PBEsol ΔSCF on r2SCAN+rVV10 geometries gives a surface Mo atom (bonded to H and 10 Mo, and to C of the adsorbate; level with the adsorbate-free surface's top heavy atom; one of 2 alike) beside the adsorbed product of the step C5H5* → C5H4* + H* (earlier: Cp is adsorbed alone) on bare Mo(110) (coverage 0.89 per nm²) (remark: its lab check passed, but had no case like this; the product may have lower forms) a Mo 3d5/2 core-level binding energy (CLBE, Fermi-level reference, aligned to one measured peak) of 227.60 eV and a Mo 3d5/2 CLS relative to the substrate component of -0.30 eV.